hexagonal InNiSe$_{2}$ (P$\bar{6}$m2) was studied in LDA (remark: doubtful), where its near-Fermi-level density of states (DOS, window half-width ≈ 0.4 eV) equals 0.715 states/eV per atom.